rhombohedral CsI2Br (R3m, no. 160)
functional: DD-r²SCANH with spin-orbit coupling
excess of the least direct gap over the band gap by DD-r2SCANH: 0.30 eV

matlockite (PbClF) (P4/nmm)
functional: DD-r²SCANH with spin-orbit coupling
excess of the least direct gap over the band gap by DD-r2SCANH: 0.06 eV

tetragonal LiScMg2Sn2 (P-4m2, no. 115)
functional: DD-r²SCANH with spin-orbit coupling
excess of the least direct gap over the band gap by DD-r2SCANH: 0.27 eV

monoclinic ordered Cd0.5Zn0.5GeO3 (P21/c, no. 14)
functional: DD-r²SCANH with spin-orbit coupling
excess of the least direct gap over the band gap by DD-r2SCANH: 0.00 eV